| crystal | space group | method | result |
|---|---|---|---|
| Ca6AuIn5 | No. 65 | r2SCAN | Fermi-level DOS including spin-orbit effects 0.48 per eV per atom |
| Na2MgMnO4 | No. 10 | r2SCAN+U | maximum spin moment within an atomic sphere 2.68 μB |
| SmPaGe2O8 | I-4m2 | r2SCAN shifted to the HSE06 gap | no(589 nm) 1.94; index of refraction along c at a wavelength of 589 nm 2.03 |
| Sr3Ca5Mn8O24 | P4/mmm | r2SCAN+U | mh* (ab plane) 0.96 m₀; hole effective mass along the c axis 8.1 m₀ |
| YNbB3 | No. 11 | r2SCAN | 4d orbital population per Y atom (occupied states) 2.0; normalized first moment of the occupied Y 4d projected density of states about EF -2.53 eV; 4d orbital population per Nb atom (occupied states) 4.0; normalized first moment of the occupied Nb 4d projected density of states about EF -2.92 eV; 2p orbital population per B atom (occupied states) 2.5; normalized first moment of the occupied B 2p projected density of states about EF -4.10 eV |
| EuSO4 | No. 62 | r2SCAN | size of the S NMR quadrupolar coupling CQ 0.993 MHz; frequency of the uppermost S NQR line 0.561 MHz |
| WFe4Ir | F-43m | r2SCAN | average Bader charge of W 0.68 e; average Bader charge of Fe 0.08 e; average Bader charge of Ir -1.01 e |
| Ba5PdAg2O | No. 36 | r2SCAN | mean atomic volume 37.0 A^3/atom |
| Ti3NiGa2 | No. 123 | r2SCAN | 4p orbital population per Ga atom (occupied states) 2.5; normalized first moment of the occupied Ga 4p projected density of states about EF -3.26 eV |
| Ti6SnBi | No. 200 | r2SCAN | reflectance at 450 nm 47 %; reflectance at 550 nm 53 %; reflectance at 633 nm 56 %; reflectance at 650 nm 57 % |
| Cs2Rb3InI6 | No. 12 | r2SCAN+rVV10 | mean atomic volume 49.9 A^3/atom |
| HfNi4Rh | No. 216 | r2SCAN | interband ε2 at 3 eV 11; interband ε2 at 5 eV 9.3 |